Calculated properties

Calculations on Li on Ga's site next to interstitial F in wurtzite GaN in P63mc (net spin 1 μB at charge -2 and 0 μB at charge -3) with HSE06 (remark: the pair isn't bound at some charges) yield a (2-/3-) triple acceptor level above the valence band of 2.37 eV and a (2-/3-) triple acceptor level below the conduction band of 0.84 eV.
Calculations on the bond scission of adsorbed CH$_3$ that gives CH$_2$* and H* on rhodium (100) with rev-vdW-DF2 (remark: this method missed its lab check) yield an E$_{TS}$ − E$_{IS}$, with the adsorbed reactant as initial state of 0.34 eV.
With DD-PBE0 on HSE06 geometries, we obtain for a defect pair of a Sc atom occupying a Hf lattice site and a Si atom occupying a Hf lattice site (Sc$_{Hf}$–Si$_{Hf}$) in monoclinic HfO$_2$ (charge 0, spin 1/2, about C1 symmetry, nucleus: Hf with 7 O at 2.02 to 2.33 Å, 3.54 Å from the atom with the most spin) (remark: a lower, rearranged state exists) a site spin magnetisation (Voronoi-cell integration) of -0.001 electrons.
With ωB97M-V/SMD//B3LYP-D4, we obtain for the aqueous reaction SiF$_3$-OH + H$_2$PO$_4$⁻ (Si–O bond scission) (associative attack at 1 molar etchant, with 3 more water molecules included explicitly) (remark: this method missed its lab check; in ωB97M-V/SMD it lies below a neighboring minimum, so is no barrier from that side) a G$_{rel}$ of the 2nd TS (H transfer, 25 °C, reference: reactants at infinite separation) of 7.1 kJ mol⁻¹.
With HSE06, we obtain for N_O near the SiO$_2$/Al$_{0.25}$Ga$_{0.75}$N polar-face interfaces (1.1 Å into amorphous SiO$_2$ from interface 1 (metal-polar Al$_{0.25}$Ga$_{0.75}$N(0001)/SiO$_2$), site bonded to 1 Al and 1 Si) (remark: one site in one model; this method missed its lab check) an isotropic 14N hyperfine splitting constant of the atom bearing the most spin density, in the 0 charge state of 25.7 MHz.
Calculations on a defect pair of a C atom occupying an O lattice site and a Sc atom occupying a Zr lattice site (C$_{O}$–Sc$_{Zr}$) in baddeleyite (ZrO$_2$) (minimum-energy configuration at every charge state) with r2SCAN (remark: the supercell may bias an open shell's anisotropy; not checked against measurements) yield a lowest principal elastic dipole moment at charge +1 and E$_F$ = E$_v$ (positive sign: defect expands the lattice) of -0.1 eV, an intermediate principal value of the elastic dipole tensor (positive = expansive) for charge state +1, Fermi level at the VBM of 2.5 eV and a highest principal component of the elastic dipole tensor, P$_{max}$ (charge state +1, Fermi level at the valence band maximum, positive for expansion of the host) of 7.8 eV.
With r2SCAN, we obtain for an extra Ni atom in amorphous Al3O3N (charge +2, mean over cells' lowest sites) (remark: this method missed its lab check; a learned potential made the glass) a nearest-neighbour distance from Ni of 1.93 Å.
Calculations on a Pt atom occupying a Ga lattice site (Pt$_{Ga}$) in CuAu-I ordered In$_{0.5}$Ga$_{0.5}$As in P$\bar{4}$m2 (In and Ga in alternate (001) planes (the real alloy is mostly random), charge -1, atom: Ga with 4 As at 2.43 to 2.49 Å, 4.3 Å from the defect) with r2SCAN ΔSCF (remark: such values missed their lab check, which had only other elements; one k-point can split like atoms by about 0.3 eV) yield a ΔE$_B$(Ga 2p) relative to the perfect crystal of -0.41 eV, a Ga 2p BE shift due to initial-state effects, relative to the perfect lattice of -0.34 eV and a core-hole screening component of the gallium 2p XPS chemical shift vs. the defect-free crystal of -0.07 eV.
Calculations on an O$_2$ molecule at an interstitial site in amorphous InGaZnO with an In:Ga:Zn ratio of 5:1:3 with HISS (remark: a learned potential made the glass; not checked against measurements, and a related check on crystals missed) yield a site-to-site spread (1σ) in the 0/-1 transition level for sites next to voids of 0.45 eV.
Calculations on wurtzite ZnO with Sc on 12.5% of the cation sites and compensating vacancies on 6.25% of the cation sites (stress-free, one quasi-random Zn39Sc6O48 cell) with HSE06 (remark: this method missed its lab check) yield a calculated VBM–CBM gap (counting any defect levels) of 2.85 eV.
Calculations on an N atom (bonded to 2 Si at 1.63 Å with an angle of 121°; 3.8 Å from the defect's centre; 3.4 Å into the amorphous Si3N4 from the interface) at a Si dangling bond (backed by three N) with B in place of the Si (charge -2; 6.6 Å into the amorphous Si3N4 from the interface) in a stack of Si$_3$N$_4$ capped with SiO$_2$ with HSE06 ΔSCF (remark: atoms' shifts narrowly missed their lab check; one small model of the interface; its carriers may lie in a trap of the stack's own) yield a N 1s core-level shift relative to the same atom in the defect-free structure of -3.13 eV.
Calculations on a freestanding (112) thin film (t = 0.68 nm) of NbAs in I4$_1$md (6 atomic layers thick, inequivalent surfaces, Nb-terminated top covered by an ordered oxygen overlayer at 3.2 atoms nm⁻²) with PBEsol on rescaled r2SCAN geometries (remark: functionals differ widely on its moments) yield a N(E$_F$) per atom of the conductor of 0.754 states/(eV atom).